Calculated properties

Cs(NH₃)NH₂ in Pnma, #62, N vacancy (V_{N}), 4c position, (x, y, z) = (0.49, 0.25, 0.74), μi fixed by equilibrium with the crystal's decomposition products by r²SCAN with HSE06 band edges (remark: further charges may be stable) → formation energy with the Fermi level at midgap 0.10 eV
Lu₃Ga₅O₁₂ garnet, F dopant on an O site (F_{O}), Δμ at the growth limit of lowest defect ΔHf by r²SCAN with HSE06 band edges (remark: further charges may be stable) → E_form at the VBM (q = +1) -2.73 eV, E_form at the VBM (q = -1) 7.63 eV
(3 1 0) G-phase MnAl₁₂ surface, top layer Al, then 2 Al by r²SCAN → direction-averaged surface stress (tensile positive) 1.1 N/m
(1 0 1̄) YTa₃N₆ surface in P2₁/m, #11, top layer N, then Ta, from the bulk band edges by HSE06 → ionisation energy 5.5 eV
BaSm₂PtO₅ in P4/mbm, #127, H in an interstitial position (Hᵢ) by r²SCAN with HSE06 band edges (remark: further charges may be stable; 4f levels left out) → (-1/+1) thermodynamic transition level above the valence band edge 2.78 eV, (-1/+1) thermodynamic transition level below the conduction band edge 1.12 eV
(1 0 0) MgP₂ surface in P4₃2₁2, #96, top layer P, then P and Mg, from the bulk band edges by r²SCAN → ionisation energy 5.2 eV
MgCd₃Te₄ in P4̄3m, #215, small electron polaron by r²SCAN+rVV10 (remark: no self-trapped carrier was found) → self-trapping energy 0.00 eV
In₃AlP₄ in P4̄3m, #215, Mg dopant on an Al site (Mg_{Al}), Δμ at the growth limit of lowest defect ΔHf by r²SCAN with HSE06 band edges → formation energy with the Fermi level at midgap 0.31 eV